Computed values

LaY2Tl3Se6 (C2/m) / DFT-r2SCAN / static dielectric constant κ: 22
As1 Nb1 Ru1 (F-43m), same cell size and shape as NbRuSb / DFT-PBEsol / static dielectric constant κ: 44